Computed values

At the PBEsol on HSE06 geometries level, a Fe–N defect pair (Fe(Ga)–N(i)) in wurtzite GaN (charge +1, spin 5/2, about C1 symmetry, nucleus: N with 1 N at 1.25 Å, 2 Ga at 2.01 to 2.09 Å and 1 Fe at 2.03 Å, part of the defect, 2.03 Å from the atom with the most spin) (remark: a state with opposed spins is lower; not HSE06's ground state) shows an isotropic ¹⁴N hyperfine coupling a of 2.58 MHz, an axial ¹⁴N hyperfine coupling b (A∥ = a + 2b) of 2.85 MHz, a quadrupole coupling eQVzz/h of ¹⁴N of -0.72 MHz and a net spin on the atom (in its Voronoi cell) of 0.239 electrons. According to r2SCAN on HSE06 geometries, a Ga–Li defect pair (Ga(Al)–Li(Al)) in wurtzite AlN (charge -1, spin 1/2, about Cs symmetry, nucleus: N with 2 Al at 1.88 Å, 1 Ga at 1.93 Å and 1 Li at 2.36 Å, with the most spin) (remark: in a test radical the isotropic part was over 25% off the all-electron value) has an isotropic ¹⁴N hyperfine coupling a of 44.2 MHz and an axial ¹⁴N hyperfine coupling b (A∥ = a + 2b) of 32.9 MHz. According to PBEsol on HSE06 geometries, a C–Mg defect pair (C(Si)–Mg(Si)) in β-Si3N4 (charge -1, spin 1/2, about C1 symmetry, nucleus: N with 2 Si at 1.70 Å, with the most spin) has an isotropic ¹⁴N hyperfine coupling a of 20.1 MHz, an axial ¹⁴N hyperfine coupling b (A∥ = a + 2b) of 26.3 MHz, a quadrupole coupling eQVzz/h of ¹⁴N of 3.38 MHz and a net spin on the atom (in its Voronoi cell) of 0.546 electrons. At the DD-PBE0 on HSE06 geometries level, Mg on B's site next to Mg on B's site in BN (F-43m) (charge 0, spin 1, about C2v symmetry, nucleus: N with 3 B at 1.51 to 1.53 Å and 1 Mg at 1.84 Å, 2.75 Å from the atom with the most spin, mean of 2 alike) (remark: probably depends on the cell's size) shows an isotropic ¹⁴N hyperfine coupling a of 2.99 MHz, an axial ¹⁴N hyperfine coupling b (A∥ = a + 2b) of 3.68 MHz, a quadrupole coupling eQVzz/h of ¹⁴N of -2.23 MHz and a net spin on the atom (in its Voronoi cell) of 0.128 electrons.